[TASK on r2SCAN geometries] substitutionally Mo-doped Zn2SnO4 (P4122) (6.25% of Zn sites, 1.5×10²¹ cm⁻³), dopants: neutral and periodic, site neighbors: 6 O, lattice: undoped r2SCAN, SOC: off (remark: not checked against measurements): magnetic moment per dopant = 3.04 μB, magnetic moment on Mo = 2.63 μB, magnetic moment on Mo's neighbors = -0.01 μB
[LAK on r2SCAN geometries] β-Ga2O3 (C2/m) with V on 4.17% of the Ga sites (1.6×10²¹ cm⁻³), periodic array of neutral dopants, site beside 6 O, at the undoped r2SCAN lattice, site symmetry m, no spin-orbit coupling (remark: not checked against measurements): magnetic moment per dopant = 2 μB, magnetic moment on V = 1.85 μB, magnetic moment on V's neighbors = -0.02 μB
[r²SCAN] rhombohedral InGaZnO4 (R3m) with Mn substituting for 11.1% of the Zn (1.4×10²¹ dopants per cm³), ordered uncharged dopants in a crystal with separate gallium and zinc layers, r2SCAN-optimized lattice of the undoped material, spin-orbit effects ignored (remark: not checked against measurements): magnetic moment per dopant = 4.98 μB, magnetic moment on Mn = 4.44 μB, magnetic moment on Mn's neighbors = 0.17 μB
[TASK on r2SCAN+rVV10 geometries] hexagonal 2H-MoS2 (P63/mmc) with S sites 2.08% occupied by F (7.7×10²⁰ dopants/cm³), layered bulk, q = 0 dopants in a periodic supercell, cell fixed at the host r2SCAN+rVV10 lattice, dopant site m, spin-orbit coupling not included (remark: not checked against measurements; another form is close in energy, and other methods may prefer it): magnetic moment per dopant = 1 μB, magnetic moment on F = 0.04 μB, magnetic moment on F's neighbors = 0.95 μB